We ran MS-PBEl on BaSrAuAg (F-43m, #216) and found that its cell volume per atom is 31.5 Å³ per atom.